## Fe₂CoPt (space group P2/m, No. 10)
r2SCAN results
near-Fermi-level density of states (DOS, window half-width ≈ 0.2 eV): 0.795 states/eV per atom
mean Fermi velocity ⟨vF⟩: 3.299 10⁵ m/s
spin polarization near the Fermi level: -66.08 %
largest local spin magnetic moment μ_spin: 3.016 μ_B

## ThTc₂Si₂ (space group I4/mmm, No. 139), +1.6% biaxial strain parallel to (001), zero out-of-plane strain
WC+SOC results
near-Fermi-level density of states (DOS, window half-width ≈ 0.2 eV): 0.837 states/eV per atom

## PtNi₂ (space group P3̄m1, No. 164)
LAK results
near-Fermi-level density of states (DOS, window half-width ≈ 0.2 eV): 1.047 states/eV per atom
mean Fermi velocity ⟨vF⟩: 3.538 10⁵ m/s
spin polarization near the Fermi level: -71.97 %
largest local spin magnetic moment μ_spin: 0.916 μ_B

## HfZrN2 (space group P-6m2)
PBE results
near-Fermi-level density of states (DOS, window half-width ≈ 0.2 eV): 0.274 states/eV per atom
mean Fermi velocity ⟨vF⟩: 5.801 10⁵ m/s

## Zr₂InC MAX phase (space group P6₃/mmc, No. 194), -3% equibiaxial strain in (0001)
PBEsol results
near-Fermi-level density of states (DOS, window half-width ≈ 0.2 eV): 0.318 states/eV per atom
E(ε) − E(0): 33.15 meV/atom
average of the two in-plane principal stresses (tension taken as positive): -9.915 GPa

## Fe₅Co₂Ni₃ (space group P4/mmm, No. 123), shear strain of +3.38% between the [001] and [110] directions
PBEsol results
near-Fermi-level density of states (DOS, window half-width ≈ 0.2 eV): 0.944 states/eV per atom
spin polarization near the Fermi level: -30.64 %
largest local spin magnetic moment μ_spin: 2.546 μ_B
E(ε) − E(0): 5.061 meV/atom
shear stress σs: 4.389 GPa

## GeSiCSn (space group P3m1), -1.6% uniaxial strain along [11-20]
PBE results
near-Fermi-level density of states (DOS, window half-width ≈ 0.2 eV): 0.074 states/eV per atom
E(ε) − E(0): 2.568 meV/atom
σ_uniaxial (tensile > 0): -2.586 GPa

## Zr4InAlC2 (space group P-6m2)
PW91 results
near-Fermi-level density of states (DOS, window half-width ≈ 0.2 eV): 0.320 states/eV per atom

## A15 Nb3Si (space group Pm-3n), at 4 GPa
PW91 results
near-Fermi-level density of states (DOS, window half-width ≈ 0.2 eV): 1.302 states/eV per atom

## rock salt lanthanum monosulfide (space group Fm3̄m, No. 225)
WC results
near-Fermi-level density of states (DOS, window half-width ≈ 0.2 eV): 0.529 states/eV per atom
mean Fermi velocity ⟨vF⟩: 7.500 10⁵ m/s

## ordered Ti₀.₅Zr₀.₅C (space group P4/mmm, No. 123)
PBE results
near-Fermi-level density of states (DOS, window half-width ≈ 0.2 eV): 0.156 states/eV per atom
mean Fermi velocity ⟨vF⟩: 4.829 10⁵ m/s

## Sr₂MnCoO₆ (space group Fm3̄m, No. 225)
r2SCAN results
near-Fermi-level density of states (DOS, window half-width ≈ 0.2 eV): 0.450 states/eV per atom
spin polarization near the Fermi level: -46.63 %
largest local spin magnetic moment μ_spin: 2.998 μ_B

## L12 LaPb₃
AM05 results
near-Fermi-level density of states (DOS, window half-width ≈ 0.2 eV): 0.645 states/eV per atom

## IrSi2 (space group Fm-3m), +2.4% uniaxial strain along [001]
WC results
near-Fermi-level density of states (DOS, window half-width ≈ 0.2 eV): 0.341 states/eV per atom
mean Fermi velocity ⟨vF⟩: 8.032 10⁵ m/s

## Sc3CoC4 (space group Immm)
LDA results
near-Fermi-level density of states (DOS, window half-width ≈ 0.2 eV): 0.397 states/eV per atom

## Ga₂B₂N₃P (space group Pmm2, No. 25), at 4 GPa
LDA results
near-Fermi-level density of states (DOS, window half-width ≈ 0.2 eV): 0.188 states/eV per atom

## LuTaS₂Se₂, freestanding sheet
rSCAN results
near-Fermi-level density of states (DOS, window half-width ≈ 0.2 eV): 0.096 states/eV per atom

## B2 TiRu, [110] axis strained by +2.4%, remaining dimensions unchanged
PW91 results
near-Fermi-level density of states (DOS, window half-width ≈ 0.2 eV): 0.266 states/eV per atom
mean Fermi velocity ⟨vF⟩: 6.765 10⁵ m/s
E(ε) − E(0): 7.201 meV/atom
σ_uniaxial (tensile > 0): 7.734 GPa

## La2RuScO6 (space group I4/m)
PBE results
near-Fermi-level density of states (DOS, window half-width ≈ 0.2 eV): 0.414 states/eV per atom
spin polarization near the Fermi level: -96.66 %
largest local spin magnetic moment μ_spin: 0.816 μ_B

## CrMnS2 (space group P4/mmm)
r2SCAN results
near-Fermi-level density of states (DOS, window half-width ≈ 0.2 eV): 0.289 states/eV per atom
mean Fermi velocity ⟨vF⟩: 5.289 10⁵ m/s
spin polarization near the Fermi level: 67.24 %
largest local spin magnetic moment μ_spin: 4.480 μ_B

## BaSrCoNiO₅ (space group Pmmm, No. 47), at 6 GPa
LDA results
near-Fermi-level density of states (DOS, window half-width ≈ 0.2 eV): 0.750 states/eV per atom
spin polarization near the Fermi level: -72.22 %
largest local spin magnetic moment μ_spin: 1.836 μ_B

## LaRu2As2 (space group I4/mmm), on the lattice of LaRu2Si2
r2SCAN results
near-Fermi-level density of states (DOS, window half-width ≈ 0.2 eV): 0.421 states/eV per atom

## RuCu₂Al₃ (space group Fmm2, No. 42)
revTPSS results
near-Fermi-level density of states (DOS, window half-width ≈ 0.2 eV): 0.440 states/eV per atom

## W₃Ta (space group P2/m, No. 10)
RPBE results
near-Fermi-level density of states (DOS, window half-width ≈ 0.2 eV): 0.351 states/eV per atom
mean Fermi velocity ⟨vF⟩: 7.442 10⁵ m/s